DFT results

Within r²SCAN, monoclinic Rb₃PbF₆ (space group P2₁/c) is found to have a volume of 21 Å³/atom.

Within r²SCAN, tetragonal Pd₅CdP (space group P4/mmm) is found to have a volume of 15 Å³/atom.

RbPuMo2O8 (space group P-3m1) was studied in r²SCAN, where its volume equals 20 Å³/atom.

Within r²SCAN, tetragonal NbPd₆Zn (space group P4/mmm) is found to have a volume of 15 Å³/atom.